[DFT-PBEsol] O6Pb2TiZr [Pmm2], +0.5% equibiaxial strain in (010): unit-cell edge length a = 4.032 Å, lattice parameter b = 7.913 Å, lattice parameter c = 4.285 Å, mass per unit volume = 7.888 g/cm³, mean distance to the closest neighbouring atom = 2.036 Å, shortest bond length from Zr to its first coordination sphere = 1.969 Å
[PET-OMat-S (machine-learned potential)] Pd6ScTa [P4/mmm], uniaxial strain ∥ [110]: +3%: energy difference ΔE with respect to the unstrained lattice = 8.666 meV/atom, stress along the uniaxial loading direction (positive for tension) = 5.471 GPa
[MACE-MPA-0 (machine-learned potential)] Nb3CN2 [Pmmm]: ΔH_f = -0.80 eV/atom
[DFT-PBEsol] Li2O7W2 [P-1], -1% equibiaxial strain in (001) (remark: doubtful): hole conductivity effective mass (directional harmonic mean) = 4.533 m_e
[DFT-PBE] Cd4Mn2Se3Te3 [Pm], (001) in-plane biaxial strain of -3.6%, no out-of-plane cell relaxation: magnetic moment per atom = 0.83 μB/atom
[DFT-HSE06] GaN4Sc3 [Pm]: calculated E_g^dir = 2.388 eV
[MACE-MPA-0 (machine-learned potential)] GaN3Sc2 [Immm]: volume per atom = 10.9 Å³ per atom
[MACE-MPA-0 (machine-learned potential)] LaLuAl2O6 [P-3m1]: bulk modulus = 151 GPa